Computed values

crystal, space group, case, functional, result
rhombohedral Sr7LaHf2V6O24, R-3m, -, PBEsol, net spin moment 0.00 μ_B/atom
monoclinic Ni4Co3V9B18N18Cl32, Cm, -, r2SCAN+rVV10, ΔHf -1.43 eV atom⁻¹
NbVTe4, P-3m1, "double counting: fixed, kelvin: 600", PBEsol+DMFT at 600 K with a fixed double counting, "smaller of the magnetic-ion shares of the valence and conduction band edge states in DMFT, taken as 0 when no gap exists or a wide band sets it 0.00 %"
rhombohedral HgTeS3, R3c, -, r2SCAN, net spin moment 0.00 μ_B/atom
cubic NbFe2, Fd-3m, "double counting: fixed, bands: pbesol, kelvin: 600", "PBEsol+DMFT at 600 K with a fixed double counting, paramagnetic", energy gap from paramagnetic DMFT 0.0 eV; DMFT mass enhancement 1/Z 2.04; DMFT-calculated electronic heat capacity coefficient per f.u. 27.2 mJ/(mol K²); maximum persistent local magnetic moment along one axis in the paramagnetic state (DMFT) 0.84 Bohr magnetons; maximum DMFT instantaneous local moment √⟨m_z²⟩ 2.01 Bohr magnetons
pyrite-type RuO2(221) surface, -, -, r2SCAN, surface energy γ 1.71 J/m²
rhombohedral Sr3N2(0001) surface, R-3c, -, r2SCAN, work function 2.51 eV
tetragonal Cs4Pt(N3)2(103) surface, I-42d, -, r2SCAN+rVV10, surface energy γ 0.27 J/m²
trigonal Cu2AgIn3, P31m, -, r2SCAN, crystallographic density Dx 8.34 g/cm³; E_hull (compound itself excluded from the hull) 36 meV atom⁻¹; cohesive energy of the solid 3.00 eV atom⁻¹; Fermi-level density of states 0.30 per eV per atom
monoclinic TlFeTe2, C2/c, -, r2SCAN+rVV10, net spin moment 0.00 μ_B/atom
monoclinic In13P11S3, Cc, -, r2SCAN+rVV10, net spin moment 0.00 μ_B/atom
SrNi5P3, Cmcm, -, r2SCAN, mean atomic volume 13.4 A^3/atom